Computed values

We ran r2SCAN+rVV10 on the reaction RuO4 → RuO3* + O* on disordered RuO2 layer on Ru(0001), with 3.8 OH per nm² (a model of ruthenium's native oxide) (1.57 nm² cell) (remark: one patch of a glass that a learned potential made) and found that its partial charge of the reacting O atom at the transition state from Bader analysis is -0.86 e.
We ran r2SCAN+rVV10 on the reaction Si-CH3 + CH3OH → Si-OCH3 + CH4 of one molecule with one Si-CH3 bond in Si27C18O45H54 supercell representing low-k OSG (SiCOH) with 2 terminal methyls per 3 Si (one typical bond, r = 1.83 Å, θ(Si–C–X) = 108°/111°/113°, nearest neighbors of attacked Si: 3 O and 1 C, of leaving C: 3 H and 1 Si) (remark: the glass is a bond-switching model) and found that its zero-point shift in the energy of the molecular precursor state at the bond (free gas and empty glass as reference) is 0.08 eV, its ΔZPE‡ relative to the separated gas molecule and glass host is -0.07 eV and its ZPE correction to the reaction energy (relative to the free gas and the empty glass, by-product removed to the gas phase) is -0.02 eV.
When the reaction [C5H7O2]* + Ru(chd)(CO)3 → [C5H7O2]Ru(chd)(CO)2* + CO (Ru(chd)(CO)3 = tricarbonyl(1,3-cyclohexadiene)ruthenium) at a full inhibitor layer of acetylacetone (enol) (bound by Hacac + NH2* → C5H7O2* + NH3; 3.4 per nm²) on amorphous Si3N4 with 4.3×10¹⁴ cm⁻² NH2 and 4.3×10¹⁴ cm⁻² NH (1.16 nm² supercell) is calculated with HSE06-D3(BJ)//r2SCAN+rVV10 (remark: not checked against measurements; its edge-sharing tetrahedra may be unusually reactive; one patch of a glass that a learned potential made; the slab has a lower form), the reaction energy with the products still adsorbed, referenced to the separated reactants is 0.60 eV and the ΔE, separated reactants → separated products is 0.79 eV.
When the reaction Ru(EtCp)* + H2 → RuH(EtCp)* + H* (with that H on an atom that held the fragment) on methylated amorphous SiO2 (a model of SiOCH), with 2.8 Si-CH3 and 1.4 OH per nm², carrying the product of O-H* + Ru(EtCp)(dmpd) → O-Ru(EtCp)* + Hdmpd (1.45 nm² supercell) is calculated with r2SCAN+rVV10 (remark: one patch of a glass that a learned potential made; the precursor's own reaction is doubtful; the slab may have a lower form), the newly formed H-O bond length in the product is 0.99 Å and the newly formed Ru-H bond length in the product is 1.70 Å.
When the gas-phase dissociative ionization e⁻ + AlMe2(vinyl) → AlMe2 + C2H3⁺ + 2 e⁻ is calculated with r2SCAN-D4//ωB97X-D3(BJ) (remark: not checked against measurements), the minimum energy thermochemically required for the reaction at 0 K is 12.38 eV.
We ran r²SCAN on N_O with added F near the a-Al2O3/a-InGaZnO4 interface (2.5 angstroms inside the InGaZnO4 (amorphous) from interface 1) (remark: one site in one model; a nearby site is lower; a lower state of another sort isn't counted; includes a wider rearrangement of the stack; not checked against measurements) and found that its dissociation energy for release of a free F atom, defect charge q = +2 in both initial and final states is 3.26 eV.
When CH3NH2_ads on tungsten (110) is calculated with detailed balance with unit sticking on rev-vdW-DF2 (remark: this method missed its lab check on binding energies), the log₁₀ of the desorption rate coefficient in s⁻¹ at 200 °C is 2.7, the log₁₀ of the desorption rate coefficient in s⁻¹ at 300 °C is 5.0 and the log₁₀ of the desorption rate coefficient in s⁻¹ at 400 °C is 6.7.
When the reaction Si-H* + PH3 → Si-PH2* + H2 on Si(110) covered by a monolayer of hydrogen (one atom bound to each uppermost Si) (1.25 nm² supercell) is calculated with rev-vdW-DF2//r2SCAN+rVV10 (remark: not checked against measurements), the reaction energy with the products still adsorbed, referenced to the separated reactants is -0.24 eV, the ΔE, separated reactants → separated products is -0.19 eV and the product desorption energy is 0.05 eV.
When gaseous AlMe2(SiMe3) (name: dimethyl(trimethylsilyl)aluminium) is calculated with ωB97X-D3(BJ), the Hirshfeld atomic charge of Al is 0.48 e, the charge per CH3 ligand (Hirshfeld) is -0.20 e and the Hirshfeld charge on the trimethylsilyl ligand is -0.08 e.
When the aqueous conversion of [Hf(C2H3O2)(OH)3(H2O)3] (capped octahedral, singlet, ligand bound by 1 carboxyl O) to [Hf(C2H3O2)(OH)3(H2O)2] (octahedral, singlet, ligand bound by 1 carboxyl O) (balanced by liquid water; ligand, in any protonation state: acetate) is calculated with ωB97M-V/SMD//B3LYP-D4 with 12 explicit outer waters and a learned potential's vibrations (remark: not checked against measurements; unsure by about 10 kJ/mol), the change in standard Gibbs free energy at 25 °C is 11.0 kJ/mol.
We ran DFT-LDA on the tetragonal P42/nmc phase of Hf0.5Zr0.5O2 with Al (6.25% of cation sites) and Si (3.12% of cation sites), charge-balanced by vacancies on 1.56% of the O sublattice (0 GPa, Zr15Hf14Al2SiO63 quasirandom supercell, single configuration) (remark: not checked against measurements; the tetragonal cell is distorted, and is tetragonal only on average) and found that its mean optical dielectric constant is 5.13.
We ran r²SCAN on TaN (Fm-3m) (under uniaxial tension along [110], all other stress components relaxed) (remark: in r2SCAN the structure is unstable, or nearly so, even before it's strained) and found that its lateral strain in the [001] direction at 1% elongation is 0.0 %, its lateral strain in the [001] direction at 2.5% elongation is -0.1 %, its lateral strain in the [001] direction at 5% elongation is -0.5 %, its lateral strain in the [001] direction at 6.2% elongation is -0.6 %, its lateral strain in the [001] direction at 6.9% elongation is -0.7 % and its lateral strain in the [001] direction at 7.2% elongation is -0.7 %.
We ran ωB97M-V//r2SCAN+rVV10 on the reaction O-H* + Ru(EtCp)2 → O-Ru(EtCp)* + EtCpH (Ru(EtCp)2 = bis(ethylcyclopentadienyl)ruthenium) on 4H-SiC(0001) surface with one OH group bonded to each topmost Si (0.98 nm² supercell) (remark: not checked against measurements; on the hexagonally stacked one of this polytype's two terraces) and found that its ΔE, separated reactants → separated products is 1.46 eV.
When Rh(acac)(CO)2 adsorbed on Rh(111) precovered with 5.1 H per nm² (1.57 nm² cell, acac: acetylacetonate) is calculated with rev-vdW-DF2, the total net Bader charge summed over the adsorbate atoms is -0.25 e, the work-function difference between the surface with and without the adsorbate is -0.46 eV and the wavenumber of the stiffest harmonic adsorbate mode is 3043 1/cm.
When the gas-phase dissociation B(allyl)Cl2⁺ → BCl2 + allyl⁺ is calculated with ωB97M-V//ωB97X-D3(BJ) (remark: not checked against measurements), the dissociation energy at 0 K is 2.61 eV.
When Dy-substituted m-phase HfO2 (P21/c) with a Dy cation fraction of 18.8% and a compensating O-vacancy fraction of 4.69% (0 GPa, Hf26Dy6O61 quasirandom supercell, single configuration) is calculated with r2SCAN+rVV10, the density ρ is 9.675 g cm⁻³ and the effective polar vibrational mode frequency is 332 1/cm.
When In-doped 4H-SiC (P6₃mc, 1.3×10²¹ cm⁻³, 2.78% of C sites substituted) (periodically repeated neutral dopants, h site coordinated by 4 Si, r2SCAN lattice constants of the pristine host, site symmetry 3m, no SOC) is calculated with HSE06 on r2SCAN geometries (remark: not checked against measurements; another form is close in energy, and other methods may prefer it; one dopant per cell can't show mixed charge states), the number of mobile carriers per dopant in the bands of the host is 0.00.
When an H atom (of a hydroxyl; nearest O at 0.969 and 2.17 Å; its O has Ga at 1.90 Å (which has 5 O), Ga at 2.01 Å (6 O)) at interstitial H (charge +1; as a hydroxyl; nearest metals Ga at 2.3 Å, Ga at 2.6 Å, Ga at 2.7 Å, Ga at 2.8 Å and Ga at 2.9 Å) in non-crystalline Ga2O3 is calculated with LAK on r2SCAN geometries (remark: such values missed their lab check, which had only other elements; a learned potential made the glass; includes a lasting rearrangement of the glass), the ²H NMR quadrupolar coupling parameter C_Q is 0.284 MHz and the asymmetry parameter of the nuclear quadrupole interaction is 0.05.
When one W atom on free-standing monolayer 1H-MoS2 with one S vacancy in the upper face, at 2% biaxial tension (where it lands from above, in a periodic sheet of 80 atoms) is calculated with r2SCAN+rVV10, the energy of the highest occupied state referenced to the atom-side vacuum level is -5.40 eV and the bottom empty electronic level, measured from the vacuum level on the side where the atom sits is -4.81 eV.
We ran r2SCAN-D4//ωB97X-D3(BJ) on gas-phase CHBrI fragmenting into CBrI and atomic hydrogen (remark: not checked against measurements) and found that its dissociation energy at 0 K is 3.85 eV.
We ran RPBE ΔSCF on r2SCAN+rVV10 geometries on a surface Ir atom (bonded to 9 Ir, and to Cl and Si of the adsorbate; 0.1 Å above the adsorbate-free surface's top heavy atom) beside reacted Si2Cl6 (split into Cl2Si (on Ir), Cl3Si (on Ir) and Cl (on Ir)) on clean Ir(111) (adsorbed at an areal density of 0.98/nm²) (remark: its lab check passed, but had no case like this; other products may be lower) and found that its Ir 4f7/2 core-level binding energy relative to E_F (calibrated against one experimental peak) is 60.47 eV and its Ir 4f7/2 core-level shift with respect to the substrate line is -0.34 eV.
We ran ωB97M-V//r2SCAN+rVV10 on the reaction Hf(NMe2)4 → Hf(NMe2)3* + NMe2* (Hf(NMe2)4 = tetrakis(dimethylamido)hafnium) on clean a-HfO2 surface (1.19 nm² supercell) (remark: r2SCAN+rVV10 missed its lab check on barriers; one patch of a glass that a learned potential made; other bonds change too) and found that its saddle-point energy relative to the isolated reactants is -3.78 eV.
We ran scalar-relativistic MP2 on an isolated pair of neutral S and Hf atoms (lowest electronic state found, head-on collision, by centre-of-mass energy) (remark: not checked against measurements) and found that its r_min at 1000 eV is 0.575 Å.
When an O atom (bonded to 3 In and 1 Ga; 2.97 Å from the defect) at interstitial H (charge -1; as a hydroxyl; nearest metals Ga at 2.5 Å, Ga at 2.6 Å, Zn at 2.6 Å, In at 2.7 Å and Ga at 2.8 Å) in amorphous phase of InGaZnO4 (270 K/ps quench) is calculated with HSE06 on r2SCAN geometries (remark: such values missed their lab check; a learned potential made the glass; it may ionize in a larger cell; metals trap two of the electrons, and in HSE06 such forms are almost never as stable as charge +1; includes a lasting rearrangement of the glass), the electric quadrupole coupling constant C_Q of the O-17 nucleus is -3.39 MHz.
When interstitial O in amorphous In-Ga-Zn-O with an In:Ga:Zn atomic ratio of 3:2:1 (at a site where it rests at charge 0 as a peroxide ion, with O bonded to Ga at 1.91 Å, In at 2.16 Å, and O bonded to Zn at 1.98 Å, Ga at 2.01 Å, Fermi level at the conduction band minimum, against ½O2) is calculated with HSE (remark: a learned potential made the glass; not checked against measurements, and a related check on crystals missed; a single hole may be bound too weakly; one site in one model), the E^f (q = -1) is 0.46 eV.
We ran rev-vdW-DF2 on Rh(CH3CH(CH2)CH3)F adsorbed on Al/Rh-terminated RhAl(110) and found that its total net Bader charge summed over the adsorbate atoms is -1.40 e, its ΔWF on adsorption, 1.01 nm² per adsorbate is -0.55 eV and its wavenumber of the stiffest harmonic adsorbate mode is 2997 1/cm.
When Sn at the Zn position (Sn_Zn) in ZnTe (F-43m) is calculated with r2SCAN+rVV10, the number of singly occupied orbitals in the +2 charge state is 0.0, the number of singly occupied orbitals in the +1 charge state is 1, the number of singly occupied orbitals in the 0 charge state is 0.0, the number of singly occupied orbitals in the -2 charge state is 0.0 and the Sn local moment for q = +1 (PAW sphere) is 0.15 μ_B.
We ran HSE06 + Boltzmann transport with a constant mean free path on Pd2Tl (Pnma) (r2SCAN structure, axes b < a < c) (remark: the same calculation in r2SCAN missed its lab check; so anisotropic that a polycrystal's value can lie far from the mean) and found that its effective carrier density derived from the magnitude of the averaged Hall coefficient at 295 K is 5.94 ×10²² cm⁻³ and its Hall mobility μ_H at 295 K per nanometer of mean free path is 0.730 cm2/V·s.
When the reaction MoCl5 → MoCl5* (between the inhibitors) at a full inhibitor layer of butanethiol (bound by BuSH → C4H9S* + ½ H2; 5.7 per nm²), less one molecule per cell, on bare Ru(0001) (1.57 nm² cell, gas at 10 Pa) is calculated with transition-state theory on r2SCAN+rVV10 (remark: not checked against measurements; from a constrained structure, not a true saddle; the adsorbed precursor is ionized, so this holds only at about one per cell; the inhibitors move aside, over an unknown barrier; the top may be a constrained point on the way into the layer; with estimated vibrations), the log10 of the net turnover frequency in s⁻¹ at 250 °C, neglecting competing reactions is 4.1, the log10 of the net turnover frequency in s⁻¹ at 400 °C, neglecting competing reactions is 4.1 and the log10 of the net turnover frequency in s⁻¹ at 550 °C, neglecting competing reactions is 4.0.
When H2S adsorbed on bare Mo(110) (coverage 0.89 per nm², intact) is calculated with r2SCAN+rVV10 (remark: at best metastable, as a reacted form is lower in r2SCAN+rVV10), the slab deformation energy is 0.10 eV, the deformation energy of the adsorbate is 0.02 eV, the ΔE_int of the deformed adsorbate and slab is -1.47 eV, the nonlocal correlation contribution to the adsorption energy (dispersion) is -0.23 eV, the adsorption-induced change in zero-point energy is 0.09 eV and the maximum adsorbate vibrational wavenumber (harmonic approximation) is 2441 1/cm.
We ran RPBE on r2SCAN+rVV10 geometries on single Ir atom on freestanding graphene with a divacancy reconstructed into three pentagons and three heptagons (remark: not checked against measurements) and found that its penetration barrier through the sheet from the landing site is 2.07 eV.
When layered hexagonal Al0.67Sc0.33N doped with 8.33 cat% La, held flat (ε_xx = ε_yy = -1% referred to the wurtzite phase's (0001) plane, one SQS realization, Al28Sc16La4N48) is calculated with HSE06 on r2SCAN+rVV10 geometries (remark: not checked against measurements), the valence-band edge referenced to that of the wurtzite film, with anion-site alignment is 0.77 eV and the conduction-band minimum (CBM) position vs. that of the WZ film, with energies lined up at the anions is -0.90 eV.